Simulation summary

crystal	symmetry	theory	calculated energy band gap [eV]
Hf2FePtSb2	#122	HSE	1.68
TlMnTiCl6	Cc	HSE	2.63
Hf2Ni4ZnIn	#164	r²SCAN	0.00
α-VO(HPO4)·2H2O	-	HSE	3.55